DFT results

HSE predicts that orthorhombic BaAu2SiSe4 (space group #23) has a calculated band gap of 1.7 eV.

GGA-PBEsol predicts that Ru7Al2 (space group P-3m1) has a volume of 14 Å³ per atom.

GGA-PBEsol predicts that tetragonal CaPbMo2O8 (space group #82) has a formation energy of -2.2 eV per atom.

HSE predicts that La8Sb2Te4SeS (space group C2/m) has a formation energy of -1.9 eV per atom.

r²SCAN gives orthorhombic Sc2AlSb (space group #63) a density of states within about 0.2 eV of the Fermi level of 0.492 states/eV per atom, a shear modulus (Hill average) of 36.03 GPa, a Young's modulus (Hill average) of 91.66 GPa, a Poisson's ratio (Hill average) of 0.272, a longitudinal speed of sound in a polycrystal of 5.239 km/s and a transverse speed of sound in a polycrystal of 2.932 km/s.

GGA-PBEsol gives tetragonal HfVSb (space group #139) a formation energy of -0.4 eV per atom.

TASK predicts that trigonal Hf2Sn3S4Se6 (space group #156) (-1.5% isotropic strain within the (0001) plane) has a calculated band gap of 1.1 eV.

GGA-PBEsol gives tetragonal La2Ni4ZnGa3 (space group #115) (+2.4% strain along [110], no Poisson relaxation) a calculated band gap of 0.0 eV.

GGA-PBEsol predicts that tetragonal MnGaGe (space group #129) (FM) has a formation energy of -0.2 eV per atom.

rev-vdW-DF2 gives VSeS (space group Pm) (spins alternating (001) planes) a net magnetic moment of 0.1 μB per atom.

TASK gives monoclinic Ba4PbSeI2 (space group #10) a mean electron effective mass of 0.40 electron masses.

GGA-PBEsol predicts that tetragonal La3ZnN (space group #123) has a formation energy of -0.7 eV per atom.

HSE predicts that orthorhombic UWB4 (space group #65) (remark: doubtful) has a volume of 11 Å³ per atom.

GGA-PBEsol gives orthorhombic SrPdIn (space group #62) a calculated band gap of 0.0 eV.

r²SCAN gives tetragonal AgInSe2 (silver indium selenide) (space group #84) (+0.5% uniaxial strain parallel to [100]) a mean electron effective mass of 0.41 electron masses.

GGA-PBEsol predicts that brookite (titanium dioxide) (-0.75% uniaxial strain parallel to [100]) has a hole mass (harmonic mean over directions) of 1.432 m_e, an energy relative to the unstrained cell of 0.364 meV/atom and a uniaxial stress, positive in tension of -1.371 GPa. As measured, unstrained TiO2 (anatase, I41/amd) has a hole mass of 0.8 m_e.

r²SCAN gives trigonal ScBiO3 (space group #164) a hole mass (harmonic mean over directions) of 1.021 m_e.

MACE-MPA-0 (machine-learned potential) predicts that Cd6SSe4Te (space group P3m1) has a lowest optical phonon at the zone centre (negative if imaginary) of 20.62 cm⁻¹.

SevenNet-0 (machine-learned potential) gives orthorhombic Ir3Co4 (space group #71) a formation energy of 0.0 eV per atom.

r²SCAN predicts that orthorhombic La3RuGa (space group #69) has a lattice constant a of 6.756 Å, a lattice constant b of 9.567 Å, a lattice constant c of 16.34 Å, a density of 7.387 g/cm³ and a mean distance to the nearest neighbour of 2.929 Å.

r²SCAN predicts that RbZnBi (space group P4/nmm) has a volume of 33 Å³ per atom.

mBEEF gives orthorhombic YTaN2O (space group #69) (with the lattice vectors of LaTaN2O) (remark: doubtful) a mean electron effective mass of 0.42 electron masses.

PBEsol+DMFT gives Hf6IrCo (space group I4/mmm) a largest lasting moment of a d shell in the paramagnet of 0.742 μB, a largest instantaneous moment of a d shell of 1.548 μB and a mass enhancement of the quasiparticles of 1.431.

MACE-MPA-0 (machine-learned potential) gives monoclinic FeCoNi2B4 (space group #6) (+1.5% uniaxial strain parallel to [100]) an energy relative to the unstrained cell of 1.738 meV/atom and a uniaxial stress, positive in tension of 4.574 GPa.